Computed values

At the HSE06 level, Gd on Mo's site in 3R-MoS2 (R3m) (remark: a charge may not be stable; not checked against measurements) shows a lowest stable charge state of -3 e.
At the G0W0@ωB97X-D3(BJ)//ωB97X-D3(BJ) level, gaseous CFBr3 (name: tribromofluoromethane) shows an ionization energy of occupied level 1, counted from the highest, degenerate levels grouped of 10.6 eV, an ionization energy of occupied level 2, counted from the highest, degenerate levels grouped of 11.0 eV, an ionization energy of occupied level 3, counted from the highest, degenerate levels grouped of 11.8 eV, an ionization energy of occupied level 4, counted from the highest, degenerate levels grouped of 12.2 eV, an ionization energy of occupied level 5, counted from the highest, degenerate levels grouped of 14.0 eV and an ionization energy of occupied level 6, counted from the highest, degenerate levels grouped of 17.8 eV.
At the r²SCAN-D4/SMD//B3LYP-D4 level, the reaction of SiH(SiH3)F-SiH3 with H2O2/HCl in water (Si-Si bond oxidation, silicon cluster model) (stepwise oxidation mechanism, with 3 additional explicit waters, etchant as a preformed complex at 1 M) (remark: this method missed its lab check) shows a Gibbs free energy of the reactant complex relative to the separated reactants at 25 °C of 15.2 kJ mol⁻¹, a ΔG(INT) vs. separated reactants (adduct, 25 °C) of 55.6 kJ mol⁻¹, a Gibbs energy of the second transition state relative to the separated reactants (2 Si-O bonds form, Si-Si breaks, O-O breaks and H transfer, 25 °C) of 61.3 kJ/mol and a Gibbs free energy change from the separated reactants to the product complex at 25 °C of -498.6 kJ mol⁻¹.
According to HISS, As on Ga's site with added H near the interface of Al2O3 on cation-terminated In0.5Ga0.5As(001) (0.6 Å into the In0.5Ga0.5As from interface 1, the upper cation-terminated (001) face of In0.5Ga0.5As against Al2O3) (remark: one site in one model; not checked against measurements) has a binding energy of H relative to a free H atom (positive if bound), charge state -1 before and after binding of 2.60 eV.
According to LDA on r²SCAN+rVV10 geometries, the Mo(110)/w-Al0.67Sc0.33N(0001)/Mo(110) capacitor in short circuit (8 cation planes thick, ordered alloy with zigzag chains of the rarer cation, bcc Mo strained to fit the film, abrupt single-domain model, with 1/3 H added for each outermost cation at its top interface) (remark: not checked against measurements; such voltages were far off in lab checks, mostly with the wrong sign) has a built-in bias V_bi (TE minus BE electron barrier, D = 0) of -0.01 V.
According to r²SCAN+rVV10, P42/nmc tetragonal HfO2, Lu on 6.25% of cation sites, compensating O vacancies on 1.56% of O sites (on a (111) polar-phase template at +2% epitaxial strain, in its own energetically favored orientation, one Hf30Lu2O63 quasirandom configuration) (remark: the tetragonal cell is distorted, and is tetragonal only on average) has an effective coordination of Lu atoms of 7.3, a mean interatomic distance from Lu to its bonded neighbors of 2.288 Å, an effective coordination of Hf atoms of 6.5, a mean interatomic distance from Hf to its bonded neighbors of 2.132 Å, an effective coordination of O atoms of 3.4 and a mean interatomic distance from O to its bonded neighbors of 2.141 Å.
At the G0W0@ωB97X-D3(BJ)//ωB97X-D3(BJ) level, gaseous AgCl(PMe3) (name: chloro(trimethylphosphine)silver) (remark: not checked against measurements) shows an ionization energy of occupied level 13, counted from the highest, degenerate levels grouped of 22.1 eV, an ionization energy of occupied level 14, counted from the highest, degenerate levels grouped of 23.6 eV and an ionization energy of occupied level 15, counted from the highest, degenerate levels grouped of 25.5 eV.
At the DD-RSH-CAM level, the W interstitial in Ga7AlAs8 (F-43m, no. 216) (ordered alloy) shows a nearest-neighbour distance d_NN of W (neighbour: Ga), charge +3 of 2.69 Å, a nearest-neighbour distance d_NN of W (neighbour: Ga), charge +2 of 2.57 Å, a nearest-neighbour distance d_NN of W (neighbour: Ga), charge +1 of 2.55 Å and a nearest-neighbour distance d_NN of W (neighbour: Ga), charge 0 of 2.55 Å.
At the PBEsol on r²SCAN geometries level, an extra Co atom in amorphous As2Se3 (charge +3, Fermi level at mid-gap, mean over cells' lowest sites) (remark: not checked against measurements; a learned potential made the glass; charge or spin leaves the guest in some cells; the guest binds to a flaw of the glass in some cells; this method may prefer other sites) shows an incorporation energy with respect to bulk Co of 1.46 eV and a formation energy with μ_Co set to the energy of an isolated Co atom of -4.36 eV.
At the r²SCAN ΔSCF level, the F interstitial adjacent to Ga at the Zr position in monoclinic zirconia (P21/c, no. 14) (charge 0, on the O site with 3 Zr at 2.05 to 2.16 Å, atom: F with 2 Zr at 2.15 to 2.19 Å, 7 O at 2.40 to 2.79 Å and 1 Ga at 2.52 Å, part of the defect) (remark: such values missed their lab check, which had only other elements) shows a F 1s core-level binding energy shift relative to substitutional F on the O site in charge state +1 of -1.27 eV, an initial-state term of ΔE_B(F 1s) (reference: F on the O site, defect charge +1) of -1.14 eV and a core-hole screening contribution to the F 1s binding-energy shift with respect to substitutional F_O with charge +1 of -0.13 eV.
At the LC-ωPBE-D3(BJ)/SMD//B3LYP-D4 level, the aqueous cleavage of the Ga-O bond of Ga(OH)2(H2O)-OIn(OH)2(H2O) (a cluster model of an oxide of In, Ga, Zn or Sn, such as IGZO or ITO) by F⁻ (3 extra explicit H2O, [etchant] = 1 M, incoming ligand coordinates to the metal first) (remark: this method missed its lab check; includes the metal's uptake of water; the metal may hold too few waters; forms with a further bridge, which can be much lower, were left out) shows a Gibbs free energy of the reactant complex relative to the separated reactants at 25 °C of -25.3 kJ mol⁻¹, a Gibbs energy of activation Δ‡G for TS1 measured from the isolated reactants (formation of the Ga-F bond, 25 °C) of 0.2 kJ mol⁻¹, an intermediate free energy referenced to the free reactants (bond not yet broken, entering group other than water bonded to the metal, 25 °C) of -18.9 kJ mol⁻¹ and a ΔG‡(TS2) with respect to the separated reactants for Ga–O bond scission at 25 °C of 4.6 kJ mol⁻¹.
At the r2SCAN level, an O vacancy with added 2 H near the interface of orthorhombic HfO2(100) on amorphous SiO2 (0.3 Å into the orthorhombic HfO2 from interface 1) (remark: one site in one model; this method missed its lab check) shows a relaxed O-H bond length, charge +2 of 0.980 Å, a harmonic ν(O-H) at charge state +2 of 3384 1/cm, an anharmonic O–H stretch-mode frequency at charge state +2 of 3083 1/cm, a harmonic ν(O-D) at q = +2 of 2463 1/cm and an anharmonic ν(O-D), q = +2 of 2305 1/cm.
According to r²SCAN + transition-state theory, interstitial H in amorphous In-Ga oxide (In:Ga = 1:1) (180-atom sample no. 2) (remark: a learned potential made the glass; not checked against measurements) has a proton diffusivity relative to that of the deuteron at 100 °C of 1.4.
According to HSE06, Li at the Ga position adjacent to Fe at the Ga position in monoclinic gallium oxide (charge -2, spin 5/2, on the Ga site with 6 O at a mean 2.00 Å and the Ga site with 6 O at a mean 2.00 Å, about C1 symmetry, nucleus: Fe with 6 O at 1.86 to 2.24 Å, part of the defect and with the most spin) (remark: transition-metal guests' couplings missed their lab check; the orbital term is left out, and may be large) has a ⁵⁷Fe hyperfine coupling constant A_1 (principal values A_1, A_2, A_3 in order of increasing magnitude) of -20.5 MHz, a principal value of A(⁵⁷Fe) with the middle absolute value of -20.8 MHz, a largest-magnitude principal value of the ⁵⁷Fe hyperfine tensor of -20.8 MHz and a core-polarization contribution to the ⁵⁷Fe isotropic hyperfine coupling constant of -29.6 MHz.
At the r²SCAN+rVV10 level, t-phase HfO2 (space group P42/nmc) with 6.25 cation% Sc and 6.25 cation% P (zero stress, one Hf28Sc2P2O64 special quasirandom structure (SQS)) (remark: the tetragonal cell is distorted, and is tetragonal only on average) shows an effective coordination of Sc atoms of 6.4, a mean interatomic distance from Sc to its bonded neighbors of 2.156 Å, an effective coordination of Hf atoms of 6.4, a mean interatomic distance from Hf to its bonded neighbors of 2.121 Å, an effective coordination of P atoms of 4.0 and a mean interatomic distance from P to its bonded neighbors of 1.560 Å.
At the RPBE//rev-vdW-DF2 level, SiH4* dissociation to SiH3* + H* on the (112) face of Si-terminated tetragonal MoSi2 carrying 9.7 CO per nm² (1.24 nm² of surface per periodic cell) (remark: the surface itself rearranges; an adsorbed state may be short-lived; the layer has a lower arrangement that the search missed; may include a further rebuilding of the surface; the reactant is unbound in this method, so this means little; the top lies below the separated reactants or products) shows a transition-state energy relative to the adsorbed reactant of 1.39 eV.
According to PBEsol + harmonic transition-state theory on rescaled r²SCAN geometries and vibrations, He migration by the interstitial mechanism in TiAl3 (I4/mmm) (in the fastest direction, within the (001) plane) (remark: not checked against measurements; most of the impurity would be trapped at vacancies, so a measured diffusivity would be lower) has a log₁₀ D (D in m²/s) at 100 °C of -15.2, a log₁₀ D (D in m²/s) at 400 °C of -10.7, a log₁₀ D (D in m²/s) at 800 °C of -8.5, a diffusion activation energy Q (from the slope of the Arrhenius plot at 400 °C) of 0.76 eV and a common logarithm of the diffusion frequency factor D₀ in m²/s at 400 °C of -4.9.
At the r²SCAN+rVV10 level, SnS-type SnSiTe2 monolayer, SiTe side up and SnTe side down (geometry optimization started from a polar phase) (remark: not checked against measurements; another form is lower than the polar one) shows a metal-ion effective charge averaged over its polar off-centering of 5.9 e.
According to HSE06 on r²SCAN geometries (VASP), Se on Si's site at the intrinsic stacking fault on (111) in SiC (F-43m) (charge 0, relative to its site in the bulk) (remark: not checked against measurements; the charge may not stay on the guest; a lower structure may be missing) has a segregation energy in a hexagonally stacked layer 0.3 Å from the fault centre towards the cation face of -0.085 eV and a site energy at 2.2 Å from the fault center toward the anion face (hexagonal stacking) of 0.212 eV.
According to PBEsol ΔSCF on r²SCAN+rVV10 geometries, an O atom (in C2H7InNO; bonded to H and In) of the adsorbed product of the step O-In(NMe2)2* + H2O → O-In(NMe2)(OH)* + HNMe2 (earlier: In(NMe2)3 monomer binds at O-H and loses NMe2 as HNMe2) on (0001)-oriented wurtzite-phase ZnO, surface-hydroxylated to 5.6 bridging OH groups/nm² (coverage 0.92 × 10¹⁴ cm⁻²) (remark: its lab check passed, but had no case like this; the slab has an unscreened polarization field; the slab's own field lowers the top's lines by roughly 0.2 eV against the substrate's; the product may have lower forms) has a BE(O 1s) relative to E_vac of the surface prior to adsorption (single-line experimental calibration) of 534.17 eV and a ΔE_B(O 1s) relative to the substrate line of 0.64 eV.
According to r2SCAN, Ti on the Ru site at the coincidence interface between RuAl(110) and N-terminated TiN(111) (one impurity atom per 1.64 nm², near-coincidence match of 13:21 surface cells, in-plane rotation 11.3°, misfit accommodated by straining TiN 1.7% and -1.2%) (remark: not checked against measurements; an idealized interface, with no sites tried inside the TiN) has a segregation energy at the most stable site, relative to a substitutional site in bulk RuAl (negative = favorable segregation) of -2.50 eV.
According to TASK, N replacing O near the interface between an Al2O3 overlayer and Al0.25Ga0.75N(0001) (N-face (000-1) Al0.25Ga0.75N/a-Al2O3 interface 2, site 2.9 Å into the Al2O3, bonded to 3 Al) (remark: one site in one model; shallow levels aren't counted; includes a wider rearrangement of the stack; a more oxidized form may be more stable; its depth differs with its charge) has a stable charge state at the VBM of Al0.25Ga0.75N of 3 e and a stable charge state at the CBM of Al0.25Ga0.75N of -1 e.
At the rev-vdW-DF2 level, an ordered monolayer of the phosphonic acid C11H25O4P (R-PO(OH)2 → RPO3H* + H*, R = 11-hydroxyundecyl, H* on a surface anion) on clean rutile SnO2(110) (2.33 molecules/nm², 1 per cell) (remark: this kind of calculation missed its lab check; sensitive to the slab's thickness; such changes were mostly too negative; protons moved, so the layer isn't quite the equation's product) shows a vacuum level shift ΔE_vac on coating, excluding band bending of -1.24 eV.
At the RPBE//rev-vdW-DF2 level, the reaction Pt(CH3)3(Cp)* → Pt(CH3)2(Cp)* + CH3* on Si-terminated PtSi(011) (axes b < a < c) precovered with 3.8 N(CH3)2 per nm² (1.58 nm² cell) shows an E_TS relative to the gas-phase reactant of 1.89 eV.